crystal & symmetry & system & theory & remark & result \\
\hline
(0001) hexagonal Ni3Sn surface & - & 8.4 Å thick layer & DFT (PBEsol) & - & surface energy 1.66 J/m2 \\
monoclinic InGa3Al2N6 & Cm, #8 & C_{N} defect (next to 3 Al and 1 Ga), 1/18 substitution & r2SCAN meta-GGA & - & net spin moment of the cell 1 μB; largest spin moment on one atom 0.348 μB \\
CuBiOTe & P4/nmm & (100) surface, 4.0 Å film & r2SCAN meta-GGA & - & ionization energy 3.72 eV \\
GeBi2S2Te2 & R3m & sheet, 2 layers & HSEsol & doubtful & electron affinity 4.89 eV \\